tetragonal intermetallic Mg5PdPt4 (No. 123) was studied in DFT (r2SCAN), where its B_0 equals 130 GPa. monoclinic indium chromium sulfide InCrS2 (No. 8) was studied in DFT (r2SCAN), where its B_0 equals 27 GPa. Within DFT (r2SCAN), monoclinic intermetallic Y2CoSn2 (No. 12) is found to have a B_0 of 77 GPa. orthorhombic Ge1 N4 Sr1 Y2 (No. 63) was studied in DFT (r2SCAN), where its B_0 equals 136 GPa. NdFeSi2 (Cmcm) was studied in DFT (r2SCAN), where its B_0 equals 104 GPa. Within r2SCAN+rVV10, hexagonal cesium erbium sulfide CsErS2 (No. 194) is found to have a B_0 of 49 GPa. Within DFT (r2SCAN), orthorhombic barium rhodium iridium boride Ba2Rh3Ir2B4 (No. 69) is found to have a B_0 of 158 GPa. Within r2SCAN+U, NiTiO3 (R3c) is found to have a B_0 of 198 GPa. orthorhombic potassium strontium cadmium antimonide K2SrCdSb2 (No. 26) was studied in r2SCAN+rVV10, where its B_0 equals 27 GPa. Within DFT (r2SCAN), tetragonal intermetallic LaSc2Ag (No. 99) is found to have a B_0 of 53 GPa. Within DFT (r2SCAN), tetragonal intermetallic Ti4PdIn (No. 123) is found to have a B_0 of 128 GPa. Mg2Rh4AlSn (P4/mmm) was studied in DFT (r2SCAN), where its B_0 equals 170 GPa. Within DFT (r2SCAN), hexagonal intermetallic Y3Mg3Pt2Ga (No. 189) is found to have a B_0 of 76 GPa. monoclinic barium strontium calcium telluride BaSr2CaTe4 (No. 10) was studied in r2SCAN+rVV10, where its B_0 equals 36 GPa. tetragonal intermetallic BaIn2Ga2 (No. 139) was studied in DFT (r2SCAN), where its B_0 equals 44 GPa. monoclinic copper mercury indium sulfide Cu2HgIn2S5 (No. 8) was studied in DFT (r2SCAN), where its B_0 equals 69 GPa.